## tetragonal ordered Hf$_{0.25}$Zr$_{0.75}$N (110) surface (P4/mmm), 11.4 Å thick layer
DFT-PBEsol results
vacuum work function: 2.32 eV

## monoclinic Pb$_6$SSe$_3$Te$_2$ (C2/m)
GFN1-xTB (tight binding) results
compression modulus: 95 GPa

## cubic ordered Ta$_{0.5}$Nb$_{0.5}$W$_{0.5}$Mo$_{0.5}$ (F$\bar{4}$3m)
DFT-r2SCAN results
lattice parameter a: 6.450 angstrom
density: 13.71 g/cm^3
mean nearest-neighbour (NN) spacing: 2.793 angstrom
separation of the closest pair of atoms: 2.793 angstrom
observed: Ta0.5Nb0.5W0.5Mo0.5 (bcc, Im-3m): density = 13.75 g/cm³ (as-cast, near-equiatomic)

## orthorhombic Mg$_5$Sc$_3$ (Cmmm), Sc-site Mn (14-fold site), site fraction 1/12
PBEsol+DMFT results
largest screened d-shell local moment in the paramagnetic phase: 3.607 μB
maximum instantaneous local moment of a d shell: 3.696 μB

## tetragonal Be$_2$Nb$_3$ (P4/mbm), Nb-site vanadium (12-fold site), site fraction 1/18
HSE12 results
average DOS within approximately ±0.4 eV of the Fermi level: 0.691 states/eV per atom

## MgGa5 (C2/m), neutral B interstitial, 36-atom cell, Mg-rich
DFT-PBEsol results
E$_f$: 1.40 eV

## La2SeF2Cl2 (R-3m), sheet, 2 layers
r²SCAN+rVV10 results
m$_h$* (harmonic average over directions): 0.638 m_0

## Fe3O4 (Cmcm), V substituting for Fe (site 1 of 2), 1 in 18
DFT-r2SCAN results
remark: not the ground state
lattice parameter a: 2.878 angstrom
lattice parameter b: 9.694 angstrom
c-axis length: 9.793 angstrom
average nearest-neighbor distance at the 6-coordinate dopant site: 2.108 angstrom
atomic volume change ΔΩ/Ω$_0$: -0.245 %

## tetragonal BaIrRhP$_2$ (I$\bar{4}$m2)
MACE-MPA-0 (machine-learned potential) results
remark: without LO-TO splitting
top zone-centre optical mode: 328 cm⁻¹

## orthorhombic ordered LaGa$_{0.5}$Al$_{0.5}$Si$_2$ (Amm2)
DFT-r2SCAN results
formation enthalpy: -0.46 eV atom⁻¹

## CuIn2 (Fm-3m)
DFT-r2SCAN results
compression modulus: 69 GPa

## B19 MoRh (Pmma), (100) surface, 11.0 Å film
DFT-PBEsol results
surface energy: 2.71 J/m^2

## Pd2ZnIn (Fm-3m), (110) surface, 11.1 Å film
DFT-HSE06 results
remark: doubtful
average DOS within approximately ±0.2 eV of the Fermi level: 0.344 states/eV per atom

## monoclinic ordered SnS$_{1.25}$Te$_{0.75}$ (Pm)
DFT (LDA) results
average DOS within approximately ±0.4 eV of the Fermi level: 0.202 states/eV per atom

## La4Pd4Zn3Sn (Pm)
rev-vdW-DF2 results
remark: doubtful: it includes the strain energy of another functional's geometry
formation enthalpy: -0.73 eV atom⁻¹

## MgZn3C4N8 (R-3m)
PET-OMat-S (machine-learned potential) results
volume: 11.1 Å³ per atom